## BaMg2Ge2 (space group I4/mmm, no. 139)
rVV10 results
E_f: -0.48 eV atom⁻¹